LAK on r²SCAN geometries predicts that an O atom (bonded to 2 In and 2 Ga; 2.99 Å from the defect) at an O vacancy holding two H (charge +2; as one H on metal and a hydroxyl; the missing O was bonded to 2 In, 1 Ga and 1 Zn; nearest metals Ga at 2.0 Å, In at 2.2 Å, Zn at 2.5 Å, In at 2.5 Å and Zn at 3.2 Å) in InGaZnO4 with an amorphous structure (remark: such values missed their lab check; a learned potential made the glass) has a ¹⁷O quadrupole coupling constant (C_Q) of -2.01 MHz.
r²SCAN+rVV10 predicts that the band of the Hf-O stretch of OH bonded to Hf (one mode per cell) at the reacting site after the step O-HfCl3* + H2O → O-HfCl2(OH)* + HCl (earlier: HfCl4 binds at O-H and loses Cl as HCl) on α-cristobalite SiO2(101) with a single-silanol density of 4.9 nm⁻² (1.6 nm² cell) (remark: not checked against measurements; the product may have lower forms; less sure, as it couples to atoms that were held) has an IR intensity per cell with the field normal to the surface of 0.1 km/mol.
rev-vdW-DF2//r²SCAN+rVV10 gives the etch step HF(g) → F (on 1 Hf) + H (on 1 O) (HF splitting its H-F bond, starting over Hf and O) on amorphous HfO2 surface with 6.7 OH nm⁻² (1.19 nm² cell) (remark: not checked against measurements; one patch of a glass that a learned potential made; other bonds change too) a reaction energy of the same dissociation from separated reactants to the lowest-energy product found (bonding may differ from the equation) of -1.00 eV.